First-principles data

Task: estimate the GGA-PBEsol result for monoclinic ordered Sc0.25In0.25Al0.25Ga0.25N [P2/m] (remark: doubtful).
Answer: mean electronic relative permittivity 8.714